Calculated properties

| Compound | Functional | Remark | Hf-Cl distance in the transition state (breaking bond) [Å] | Net Bader charge on the adsorbate in the transition state [e] | Zero-point correction to the forward barrier [eV] |
|---|---|---|---|---|---|
| reaction HfCp2Cl2* → HfCp2Cl* + Cl* on Hf/N-terminated HfN(100) | rev-vdW-DF2 | the saddle has no imaginary mode on a rigid slab | 4.89 | -1.44 | -0.07 |